First-principles data

Q: What does r2SCAN+rVV10 give for Na3Ni4Se8 in R-3m?
A: The ratio of Se(p) PDOS to total DOS at E_F is 67 %.